Within TASK on r2SCAN geometries, MgZnO2, Pmc2₁ phase, with 12.5% of Zn replaced by W (2.6 × 10^21 cm^-3) (chemically ordered alloy, supercell of neutral dopants, lattice constants from undoped r2SCAN, m dopant site, SOC not included) (remark: not checked against measurements; the host is distorted throughout the cell; another form is close in energy, and other methods may prefer it; the valence band edge is ill-defined) is found to have a calculated ⟨EIB⟩ − EV of the lowest majority-spin gap impurity band of 1.76 eV, a calculated E_min(IB, majority spin) − E_VBM for the lowest in-gap impurity band of 1.33 eV, a calculated E_top − E_VBM of the lowest majority-spin in-gap impurity band of 1.93 eV, a fractional occupation of the lowest-energy majority-spin impurity band in the gap of 100 %, a tungsten share of the lowest majority-spin impurity-derived band in the band gap of 6 % and a tungsten-neighbour weight of the lowest majority-spin impurity band in the gap of 3 %.